Task: estimate the PBE, for the best-conducting or the mean polarisation result for PtGaSi in Pnma (wavelength: 633, thickness: 10).
Answer: energy of the lowest plasmon for the best-conducting or the mean polarisation 17.85 eV

Q: What does r²SCAN, for the best-conducting or the mean polarisation give for MgPtSi in Pnma?
A: The energy of the lowest plasmon for the best-conducting or the mean polarisation is 17.38 eV.

Q: What does r²SCAN, for the best-conducting or the mean polarisation give for RbBi in Pmma (remark: above a zero of ε1 at 0.59 eV that is too damped to count)?
A: The energy of the lowest plasmon for the best-conducting or the mean polarisation is 9.03 eV.

Q: What does r²SCAN+rVV10, for the best-conducting or the mean polarisation give for YOs₂Si₂ in I4/mmm (remark: above a zero of ε1 at 2.36 eV that is too damped to count)?
A: The energy of the lowest plasmon for the best-conducting or the mean polarisation is 20.81 eV.

Q: What does r²SCAN+rVV10, for the best-conducting or the mean polarisation give for Ta₃SiC₂S₄ in P3̄m1?
A: The energy of the lowest plasmon for the best-conducting or the mean polarisation is 22.52 eV.

Q: What does PBEsol, for the best-conducting or the mean polarisation give for KMo3S3 in P63/m (wavelength: 633, thickness: 10)?
A: The energy of the lowest plasmon for the best-conducting or the mean polarisation is 0.78 eV and the photon energy at which transitions between bands give an ε2 of 1 for the best-conducting or the mean polarisation is 1.75 eV.

Task: estimate the r²SCAN, for the best-conducting or the mean polarisation result for Na₂Pd in I4/mcm.
Answer: energy of the lowest plasmon for the best-conducting or the mean polarisation 6.48 eV

Q: What does r²SCAN, for the best-conducting or the mean polarisation give for ScPtSn in Pnma?
A: The energy of the lowest plasmon for the best-conducting or the mean polarisation is 14.83 eV.